AM05 run on Cu2In2SSe4Zn in Cm (remark: doubtful: it includes the strain energy of another functional's geometry) finished: energy of mixing from Cu2ZnIn2Se5 and Cu2ZnIn2S5 in the Cm structure = 2.442 meV/atom
HSE06 run on Nb2Au in P4/nmm, (100) surface, 6.7 Å film finished: computed band gap = 0.0 eV
LDA run on Ba3Cu2Si4 in C2/m finished: formation energy = -0.4 eV/atom
r2SCAN run on CHfNTa (11-20) surface in P3m1, film 4.6 angstroms in thickness finished: mean distance to the nearest neighbour = 2.056 Å, distance between the film's outermost nuclei = 3.046 Å, shortest distance between two atoms = 1.986 Å
PBEsol run on Fe (iron), slab model of the (0001) surface, about 8 Å thick, with indium in place of the outermost iron finished: height between the outermost atoms = 6.738 Å, distance from a replaced site to the nearest atom of the rest of the film = 2.812 Å
r2SCAN run on Ag2SbSnTe4 in P2/m, neutral tellurium on the antimony site, 32-atom host supercell, chemical potentials taken from the elemental phases finished: formation energy = 0.6 eV
r2SCAN run on NbO3Sr in R-3c finished: computed band gap = 0.0 eV
LDA run on Al9MgSc2 in P4/mmm, tungsten on the scandium site, 1 of 8 replaced finished: density of states within about 0.4 eV of the Fermi level = 0.413 states/eV per atom
r2SCAN run on Mn3Ni8Sc in P3m1, copper on the nickel site (site 1 of 4), 1 of 24 replaced finished: density of states within about 0.4 eV of the Fermi level = 0.784 states/eV per atom, spin polarisation near the Fermi level = -49.02 %, net spin moment of the cell = 46.99 μB, largest spin moment on one atom = 4.033 μB
r²SCAN+SOC run on TaNbCAs in P-3m1, Si substituting for As, 1 in 8 finished: substitution energy = 0.6 eV
PET-OMAD-S (machine-learned potential) run on Sc3Y2 in I4/mmm finished: volume = 26 Å³/atom
HSE06 run on Bi2Sb4O8BrCl in I4/mmm finished: hole mass (harmonic mean over directions) = 0.727 m_e
vdW-DF3-opt2 run on Ag3Cu4 in Cm finished: density of states within about 0.2 eV of the Fermi level = 0.262 states/eV per atom
HSEsol run on CaZrO3 (calcium zirconate) in R3c, (11-20) surface, film 11.3 angstroms in thickness finished: computed band gap = 5.2 eV
HSE12 run on YIrPtSi2 in P4/nmm, (100) surface, 8.2 Å film finished: work function = 4.5 eV
PBEsol run on BiNOTh2 in I-4m2 finished: bulk modulus = 101 GPa